Formula	Space group	Method	Electron–phonon contribution to dE_g/dT near 300 K (r2SCAN phonons, no thermal expansion) [meV/K]
tetragonal Mg₂SeS	P4̄m2	DFT (r2SCAN)	-0.893